Simulation summary

According to HSE06+D3(BJ), TaVCSe2 in P3m1, #156 has a calculated band gap of 0.00 eV. At the DFT (PBEsol) level, ordered Sn0.75Ge0.25Te in R3m, #160 shows a density of 6.455 g/cm³, a mean distance to the nearest neighbour of 2.961 Å, a lattice constant a of 8.778 Å, a lattice constant c of 10.86 Å, a mean distance from Ge to its 6 nearest neighbours of 3.123 Å and a mean distance from Sn to its 6 nearest neighbours of 3.117 Å.